compound  symmetry  case  theory  result
TiMoN2  P-6m2  (11-20) facet, 7.2 Å thick  PBEsol  electron work function 4.09 eV
Sc4YN5  C2/m  neutral scandium monovacancy (site 2 of 2), 50-atom simulation cell, with respect to the elemental phases  PBE  defect formation enthalpy ΔHf 8.93 eV